Calculated properties

We ran DFT-PBEsol on ordered Sc0.5Ga0.25Al0.25N (P3m1, No. 156) and found that its calculated electronic band gap is 2.72 eV. When BaMgAl3 (I-4m2, No. 119) (uniaxial strain ∥ [100]: +1%) is calculated with DFT-HSE06, the V/N is 25.2 Å3/atom.